Computed values

We ran r²SCAN on Cd4SnSTe4 [R-3m] (on the lattice of Pb4SnSTe4) and found that its DOS within ~0.2 eV of EF is 0.163 states/eV per atom.

When Ca₂NiAu₃Ga₄ [P-4m2] (+2.4% biaxial strain in the (100) plane) is calculated with HISS, the atomic volume is 19.8 Å³/atom.